Simulation summary

At the HSE06 level, a germanium-on-zirconium substitution in HfZrO₄ (space group P2₁, no. 4) (ordered alloy, chemical potentials referenced to the elemental phases) (remark: a hybrid suits this metal reservoir poorly; not checked against measurements) shows a midgap formation energy of 6.90 eV, a q minimizing the formation energy E_f(q) at E_F = E_g/2 above the VBM of 0.00 e, a formation energy (charge +2, Fermi level at VBM) of 4.89 eV, a formation energy (charge 0, Fermi level at VBM) of 6.90 eV and a formation energy (charge -2, Fermi level at VBM) of 14.69 eV.
According to LAK + Boltzmann transport with a constant mean free path, Pt2ZrIn (space group Fm-3m) (r2SCAN structure) (remark: the same calculation in r2SCAN missed its lab check; the lattice has imaginary phonons at 295 K in one or more functionals) has an ordinary R_H at 295 K (low-field limit, negative if electron-like) of 0.065 ×10⁻¹⁰ m³/C.
At the HSE06 on r2SCAN geometries level, a Zn atom (neighbours O at 1.95, 1.99, 2.05 and 2.13 Å; H at 1.69 Å; nearest metal Ga at 2.89 Å; 1.69 Å from the defect) at interstitial H (charge -1; as H on metal; nearest metals Zn at 1.7 Å, In at 1.8 Å, Ga at 2.9 Å, Zn at 3.0 Å and In at 3.2 Å) in amorphous InGaZnO4 (remark: such values missed their lab check; a learned potential made the glass; usually not the lowest form at this charge; includes a lasting rearrangement of the glass) shows a nuclear quadrupole coupling constant C_Q of ⁶⁷Zn of 16.1 MHz and an EFG tensor asymmetry of 0.49.
According to optB88-vdW//rev-vdW-DF2, the reaction cyclo[C(CH3)(O)CHCHCHCHCH]* → PhMe* + O* on Mo(110) (remark: not checked against measurements) has a reaction energy relative to isolated adsorbed species, without coadsorbate interactions of -1.82 eV.